{"compound": "ordered Ta₀.₂₅Nb₀.₇₅S₂", "space_group": "No. 71", "method": "hybrid DFT (HSE06)", "remark": "doubtful: the cell and its end members may not have kept one structure", "energy of mixing from NbS2 and TaS2 in the P42/mnm structure [meV/atom]": -2.827}